{"formula": "NaAlSe₂", "sg": "C2/c", "case": "(010) surface, 13.2 Å thin film", "xc": "HSEsol", "conduction band minimum below the vacuum level [eV]": 2.94}
{"formula": "Zr₄N₄At₃I", "sg": "Fmm2", "xc": "HSE06+D3", "formation energy referenced to the Pmmn phases of ZrNAt and ZrNI [meV atom⁻¹]": -0.088}
{"formula": "Pb₄CdTe₅", "sg": "C2/m", "case": "(100) surface, 7.7 Å thin film", "xc": "DFT-HSE06", "conduction band minimum below the vacuum level [eV]": 3.98}
{"formula": "InAl2P3", "sg": "R3", "case": "Pb substituting for Al (site 1 of 2), 1 in 16", "xc": "DFT (LDA)", "remark": "doubtful", "net spin magnetic moment per cell [μB]": 0.247, "largest on-site spin moment [μB]": 0.064}
{"formula": "ordered ScSe₀.₈S₀.₂", "sg": "I4/m", "case": "neutral vacancy on the Sc sublattice (VSc) (next to 2 S and 4 Se), 30-atom supercell, elemental reference states", "xc": "DFT-r2SCAN", "energy of formation [eV]": 0.79}
{"formula": "Zn₄SbPN₆", "sg": "Cm", "xc": "rev-vdW-DF2", "remark": "doubtful: it includes the strain energy of another functional's geometry", "formation enthalpy [eV/atom]": -0.17}
{"formula": "ScAu3", "sg": "Pmmn", "case": "(100) surface, 7.2 Å film", "xc": "TASK", "work function [eV]": 3.90}
{"formula": "HgGeS", "sg": "Pmn2₁", "xc": "DFT-PBEsol", "unit cell dimension a [Å]": 3.506, "b [Å]": 7.311, "c [Å]": 5.341, "mass density [g/cm^3]": 7.405, "nearest-neighbor distance averaged over all atoms [Å]": 2.653, "average distance from Ge to its 3 nearest neighbors [Å]": 2.455}
{"formula": "Y2CS", "sg": "P63/mmc", "xc": "DFT-HSE06", "computed widest gap in the density of states around E_F [eV]": 0.698, "computed energy of the lowest unoccupied state relative to the highest occupied state [eV]": 0.698}
{"formula": "BeZnS₂", "sg": "Pna2₁", "case": "neutral vacancy on the Zn sublattice (VZn), 32 atoms per supercell", "xc": "DFT-PBEsol", "remark": "doubtful: the moment doesn't fit the electron count, so bands are partly filled on this k-mesh", "net spin magnetic moment per cell [μB]": 1.567, "largest on-site spin moment [μB]": 0.164}
{"formula": "SrMg₄Ga₂", "sg": "Cmmm", "case": "(100) surface, 6.8 Å thin film", "xc": "DFT-PBEsol", "work function [eV]": 3.59}
{"formula": "Sn₂SSe₂Te", "sg": "Imm2", "case": "(110) surface, 5.4 Å thin film", "xc": "N12", "density of states within about 0.2 eV of the Fermi energy [states/eV per atom]": 0.195}
{"formula": "Rb₄NiO₄", "sg": "C2/m", "case": "(010) surface, 6.3 Å thin film", "xc": "HISS", "computed bandgap energy [eV]": 2.18}
{"formula": "iron indium sulfide", "sg": "I4̄2m", "case": "(101) surface, 9.9 Å thin film", "xc": "DFT-PBEsol", "density of states within about 0.2 eV of the Fermi energy [states/eV per atom]": 0.348, "near-E_F spin polarization [%]": -99.93, "largest on-site spin moment [μB]": 3.042}
{"formula": "L12 TaIr₃", "xc": "revTPSS", "density of states within about 0.4 eV of the Fermi energy [states/eV per atom]": 0.385}
{"formula": "K₃In₂Br₅", "sg": "I4/mmm", "xc": "DFT-r2SCAN", "V/N [Å3/atom]": 36.2}
{"formula": "Co₁₇NiP₉", "sg": "Cm", "xc": "OFR2", "density of states within about 0.4 eV of the Fermi energy [states/eV per atom]": 0.774, "near-E_F spin polarization [%]": -55.71, "largest on-site spin moment [μB]": 1.038}
{"formula": "Pd₇Au₂", "sg": "C2/m", "xc": "DFT-PBEsol", "bulk modulus B [GPa]": 198}
{"formula": "NiPt", "sg": "C2/m", "observed": "NiPt (disordered, Fm-3m): saturation moment per atom 0.25 μB (disordered, vibrating sample magnetometer)", "xc": "HISS", "magnetic moment [μB/atom]": 0.74}
{"formula": "Ru₂Al₃", "sg": "I4/mmm", "case": "(101) surface, 12.0 Å thin film", "xc": "BLYP", "surface energy per unit area [J m⁻²]": 1.91}
{"formula": "Ti2N", "sg": "P-31m", "case": "(10-11) surface, 12.9 Å film", "xc": "r2SCAN+D3(BJ)", "work function [eV]": 2.96}
{"formula": "Mo2InGaO8", "sg": "C2", "xc": "DFT-HSE06", "computed bandgap energy [eV]": 1.47}
{"formula": "HfTaSi", "sg": "P4/nmm", "case": "(100) surface, 11.3 Å thin film", "xc": "DFT-r2SCAN", "nearest-neighbor distance averaged over all atoms [Å]": 2.698, "film thickness t from the outermost nuclear positions [Å]": 9.631, "minimum nearest-neighbour distance [Å]": 2.668}
{"formula": "In₂GeSTe₂", "sg": "I4mm", "case": "(100) surface, 8.4 Å thin film", "xc": "DFT-r2SCAN", "remark": "doubtful: the gap is so narrow that the bands may be crossed or inverted", "computed bandgap energy [eV]": 0.14}
{"formula": "GaB2P2Sb", "sg": "P3m1", "case": "(11-20) surface, 7.2 Å film", "xc": "DFT-HSE06", "valence band maximum below the vacuum level [eV]": 5.28}
{"formula": "Sr₂PtPd₃Ga₄", "sg": "P4̄m2", "case": "neutral vacancy on the Pd sublattice (VPd) (4-fold site), 30 atoms per supercell", "xc": "HISS", "density of states within about 0.4 eV of the Fermi energy [states/eV per atom]": 0.381}
{"formula": "BaHfAs₂O₈", "sg": "C2/m", "xc": "LAK", "effective mass of electrons [m0]": 0.46}
{"formula": "Ga₆Al₄AsN₃P₆", "sg": "C2", "xc": "DFT-PBEsol", "effective mass of electrons [m0]": 0.14}
{"formula": "ordered Sn₀.₄₃₇₅Ge₀.₅₆₂₅", "sg": "P1", "case": "neutral antisite Ge on the Sn sublattice (GeSn) (site 4 of 7), 32-atom host supercell, Sn-rich regime", "xc": "DFT-HSE06", "remark": "doubtful: it includes the strain energy of another functional's geometry", "energy of formation [eV]": -0.16}
{"formula": "HfNbAu", "sg": "P4/nmm", "case": "(100) surface, 3.4 Å thin film", "xc": "DFT-HSE06", "computed bandgap energy [eV]": 0.00}
{"formula": "TiAlN2", "sg": "R-3m", "case": "(11-20) surface, 4.3 Å film", "xc": "PBEsol+DMFT", "largest long-lived d-shell local moment in the paramagnetic state [μB]": 0.230, "largest unscreened (instantaneous) d-shell local moment [μB]": 1.442, "effective mass enhancement": 1.218}
{"formula": "AgCuAu2Sn2", "sg": "Cmme", "case": "(010) surface, 6.6 Å film", "xc": "DFT-HSE06", "remark": "doubtful: it includes the strain energy of another functional's geometry", "surface energy per unit area [J m⁻²]": 0.64}